Computed values

## cristobalite-type germanium dioxide (P4₁2₁2), (100)-oriented surface, 9.9-Å-thick slab
DFT (PBE) results
remark: doubtful: it includes the strain energy of another functional's geometry
surface energy: 0.51 J/m²

## YPtGa (P6̄2m), (101̄0)-oriented surface, 6.3-Å-thick slab
SevenNet-l3i5 (machine-learned potential) results
surface energy: 1.14 J/m²

## CoCu₂ (I4/mmm), (110)-oriented surface, 3.5-Å-thick slab
MACE-MPA-0 (machine-learned potential) results
surface energy: 1.65 J/m²

## TiNb₃C₂N₂ (P6̄m2), (112̄0)-oriented surface, 4.6-Å-thick slab
WC results
remark: doubtful: it includes the strain energy of another functional's geometry
surface energy: 3.25 J/m²

## TiSiGe (P2/c), (001)-oriented surface, 9.0-Å-thick slab
DFT (PBEsol) results
surface energy: 1.90 J/m²

## chalcopyrite silver gallium telluride, (110)-oriented surface, 4.5-Å-thick slab
DFT-LDA results
remark: doubtful: it includes the strain energy of another functional's geometry
surface energy: 0.37 J/m²

## ordered NiGe₀.₅Si₀.₅ (Pmn2₁), (010)-oriented surface, 10.5-Å-thick slab
DFT (PBEsol) results
surface energy: 1.97 J/m²

## orthorhombic ytterbium dihydride, (100)-oriented surface, 11.3-Å-thick slab
DFT (PBEsol) results
surface energy: 0.83 J/m²

## TiCuAl (P3m1), (112̄0)-oriented surface, 4.2-Å-thick slab
rev-vdW-DF2 results
remark: doubtful: it includes the strain energy of another functional's geometry
surface energy: 1.63 J/m²

## ordered Zr₀.₅Ti₀.₅O₂ (Pmn2₁), (100)-oriented surface, 5.8-Å-thick slab
DFT (PBE) results
remark: doubtful: it includes the strain energy of another functional's geometry
surface energy: 0.30 J/m²

## SnGeSTe (Cm), (010)-oriented surface, 4.2-Å-thick slab
DFT (PBEsol) results
remark: doubtful: it includes the strain energy of another functional's geometry
surface energy: 0.27 J/m²

## β-MgPd₃, (111)-oriented surface, 4.5-Å-thick slab
DFT (PBEsol) results
surface energy: 1.51 J/m²

## NbRu₂Al (P4/mmm), (110)-oriented surface, 8.7-Å-thick slab
DFT (PBEsol) results
remark: doubtful: it includes the strain energy of another functional's geometry
surface energy: 2.48 J/m²

## AlTaO₄ (aluminum tantalate) (C2/m), (100)-oriented surface, 17.4-Å-thick slab
DFT (PBE) results
remark: doubtful: it includes the strain energy of another functional's geometry
surface energy: 1.48 J/m²

## fcc hafnium, (110)-oriented surface, 14.0-Å-thick slab
CHGNet 0.3.0 (machine-learned potential) results
surface energy: 1.51 J/m²

## zinc-blende InSb (F-43m), (110) surface, 14.1 Å film
DFT (PBE) results
surface energy: 0.35 J/m²